Simulation summary

PbVBr4 [C2/m] by r²SCAN+U+rVV10 => intralayer electron effective mass 0.96 m_e, conduction-band density-of-states effective mass 2.0 m_e, conduction band effective density of states Nc at 300 K 6.8e+19 cm^-3, energy of the next same-spin conduction band above the lowest conduction band 0.49 eV, opposite-spin CB edge relative to the overall CB minimum 0.05 eV, mh* 3.6 m_e
AgCuSn2S4 [Fmm2] by r²SCAN => colour parameter L* 63, color coordinate a* 0.00, yellowness (b*) 9, chroma in the CIE L*a*b* colour space 9